Relaxed structures from a DFT study of an ordered monolayer of the thiol C11H25NS (R-SH → RS* + H*, R = 11-aminoundecyl, H* on a surface anion) on bare wurtzite ZnO(10-10)

They can include metastable forms, forms that only their symmetry keeps from distorting, and reference structures, such as a clean host or a free molecule. Many lattices were held, and may come from another functional. Learned potentials proposed many of the starting structures, and made any amorphous part.

A slab (11 C, 25 H, 1 N, 16 O, 1 S and 16 Zn atoms), relaxed in rev-vdW-DF2 with the first 16 atoms held:
70
Lattice="6.4513 0 0 0 5.1962 0 0 0 48" pbc="T T F"
O 1.611 1.972 1
O 4.837 1.972 1
Zn 1.607 0.163 1.344
Zn 4.833 0.163 1.344
Zn 3.224 2.578 1.815
Zn 6.45 2.578 1.815
O 3.22 4.541 1.964
O 6.446 4.541 1.964
O 0.003 1.941 3.765
O 3.228 1.941 3.765
Zn 3.225 5.179 3.878
Zn 6.45 5.179 3.878
Zn 1.616 2.556 4.675
Zn 4.841 2.556 4.675
O 1.612 4.53 4.758
O 4.838 4.53 4.758
O 1.679 1.946 6.596
O 4.792 1.939 6.592
Zn 4.81 5.152 6.649
Zn 1.645 5.162 6.657
Zn 0.007 2.538 7.464
O 0.006 4.52 7.539
Zn 3.241 2.539 7.686
O 3.223 4.537 7.677
O 0.004 1.892 9.302
Zn 6.331 5.125 9.409
Zn 3.348 5.147 9.576
O 3.259 1.954 9.656
O 1.594 4.494 10.408
Zn 1.532 2.42 10.464
Zn 4.995 2.576 10.544
O 4.884 4.498 10.506
H 1.483 4.865 11.311
S 0.135 1.87 12.291
H 2.555 3.58 12.742
H 0.099 4.191 13.011
C 0.519 3.262 13.431
C 2.017 3.388 13.693
H 4.311 4.989 13.902
H 2.41 2.423 14.064
H 1.893 0.251 14.337
H 6.435 3.059 14.373
C 2.351 4.502 14.686
C 3.855 4.693 14.868
H 4.313 3.72 15.136
H 6.192 0.949 15.216
H 3.768 1.507 15.66
H 1.884 4.279 15.664
C 4.2 0.527 15.941
C 5.7 0.687 16.173
H 1.579 2.171 16.524
H 6.13 4.907 16.471
H 3.708 0.247 16.893
H 5.598 2.707 16.936
C 6.034 1.733 17.235
C 1.08 1.904 17.476
H 1.515 0.931 17.776
H 3.419 3.326 17.832
H 5.537 1.47 18.189
H 0.992 3.929 18.224
C 1.409 2.951 18.538
C 2.908 3.097 18.789
H 3.33 2.137 19.138
H 5.191 4.446 19.168
H 0.892 2.695 19.482
H 2.82 5.144 19.463
C 3.25 4.178 19.808
N 4.7 4.227 20.04
H 4.939 4.967 20.704
H 2.759 3.944 20.769

A slab (11 C, 25 H, 1 N, 16 O, 1 S and 16 Zn atoms), relaxed in rev-vdW-DF2 with the first 16 atoms held:
70
Lattice="6.4513 0 0 0 5.1962 0 0 0 48" pbc="T T F"
O 1.611 1.972 1
O 4.837 1.972 1
Zn 1.607 0.163 1.344
Zn 4.833 0.163 1.344
Zn 3.224 2.578 1.815
Zn 6.45 2.578 1.815
O 3.22 4.541 1.964
O 6.446 4.541 1.964
O 0.003 1.941 3.765
O 3.228 1.941 3.765
Zn 3.225 5.179 3.878
Zn 6.45 5.179 3.878
Zn 1.616 2.556 4.675
Zn 4.841 2.556 4.675
O 1.612 4.53 4.758
O 4.838 4.53 4.758
O 1.609 1.944 6.604
O 4.842 1.934 6.582
Zn 4.84 5.148 6.656
Zn 1.611 5.152 6.657
Zn 3.245 2.541 7.559
Zn 6.431 2.544 7.57
O 3.229 4.529 7.609
O 6.448 4.532 7.619
O 3.26 1.918 9.464
O 6.412 1.927 9.482
Zn 0.052 5.147 9.523
Zn 3.17 5.138 9.512
Zn 1.618 2.675 10.138
O 4.838 4.435 10.413
O 1.613 4.524 10.471
Zn 4.83 2.443 10.642
H 4.808 4.929 11.306
S 4.647 1.356 12.595
H 0.589 1.923 12.695
H 0.641 4.668 12.773
C 6.327 1.402 13.36
C 0.39 0.008 13.708
H 2.496 3.377 14.023
H 2.403 0.685 14.125
H 6.036 4.632 14.206
H 6.234 2.019 14.268
C 1.622 0.075 14.613
C 2.2 3.899 14.955
H 4.176 2.019 15.404
H 1.419 3.272 15.426
H 4.21 4.558 15.388
H 1.357 0.603 15.55
C 3.408 3.981 15.887
C 3.946 2.614 16.308
H 5.99 3.229 16.663
H 5.897 0.698 16.774
H 3.149 2.053 16.835
H 3.139 4.566 16.79
C 5.182 2.695 17.202
C 5.693 1.33 17.661
H 1.296 1.92 17.964
H 4.959 3.321 18.089
H 1.176 4.595 18.102
H 4.891 0.808 18.218
C 0.494 1.407 18.532
C 0.993 0.038 18.989
H 3.034 0.682 19.245
H 0.301 2.045 19.414
H 2.942 3.407 19.383
H 0.212 4.721 19.579
C 2.269 0.112 19.821
N 2.71 3.964 20.211
H 2.079 0.693 20.739
H 3.554 4.005 20.788

A slab (11 C, 25 H, 1 N, 16 O, 1 S and 16 Zn atoms), relaxed in rev-vdW-DF2 with the first 16 atoms held:
70
Lattice="-3.2257 5.1962 0 -3.2257 -5.1962 0 0 0 48" pbc="T T F"
O -4.84 1.972 1
O -1.615 1.972 1
Zn -4.844 0.163 1.344
Zn -1.618 0.163 1.344
Zn -3.227 -2.618 1.815
Zn -3.227 2.578 1.815
O -3.231 -0.655 1.964
O -3.231 4.541 1.964
O -3.223 -3.255 3.765
O -3.223 1.941 3.765
Zn -3.227 -0.017 3.878
Zn -3.227 5.179 3.878
Zn -4.836 2.556 4.675
Zn -1.61 2.556 4.675
O -4.839 -0.666 4.758
O -1.613 -0.666 4.758
Zn -1.601 -0.022 6.646
O -4.817 1.942 6.597
O -1.641 1.957 6.594
Zn -4.85 -0.041 6.652
Zn -3.226 -2.607 7.503
O -3.214 -0.613 7.623
O -3.237 4.49 7.585
Zn -3.229 2.507 7.659
O -3.264 -3.291 9.322
Zn -6.376 -0.064 9.447
Zn -3.3 -0.026 9.518
O -3.23 1.972 9.65
O -1.605 -0.723 10.437
Zn -4.741 -2.558 10.51
O -4.853 -0.635 10.465
Zn -4.959 2.374 10.527
H -1.549 -0.348 11.341
S -3.251 -3.234 12.306
H -3.381 -0.864 12.857
H -4.156 3.666 13.012
C -3.052 -1.767 13.4
C -1.607 -1.664 13.882
H -3.736 -1.907 14.254
H -4.536 2.567 14.335
H -5.739 -0.252 14.352
H -1.68 0.431 14.44
C -1.357 -0.533 14.88
C -3.107 4.754 15.266
H -2.773 3.774 15.662
H -1.975 -0.692 15.784
H -3.955 0.904 15.755
H -3.144 -3.571 15.905
C -6.034 0.644 16.297
C -4.555 0.728 16.67
H -4.223 -0.254 17.063
H -3.407 -4.732 17.211
H -2.17 2.089 17.163
H -4.581 2.796 17.304
C -4.249 1.815 17.699
C -2.771 1.897 18.073
H -2.436 0.91 18.452
H -3.616 -1.98 18.557
H -4.847 1.637 18.612
H -2.796 3.952 18.742
C -2.462 2.966 19.122
C -4.205 -2.16 19.479
H -3.863 -3.135 19.874
H -1.889 -0.871 19.967
H -3.059 2.769 20.033
H -4.239 -0.097 20.117
C -3.873 -1.076 20.498
N -2.436 -1.088 20.806
H -4.421 -1.273 21.436
H -2.205 -0.372 21.5
